GGA-PBE predicts that Co₇Si₄ (space group No. 187) (NM calculation) has an average volume per atom of 11.3 Å3/atom.

RPBE predicts that Be₂Cr (space group No. 227) (at p = 9 GPa) has an average volume per atom of 8.5 Å3/atom.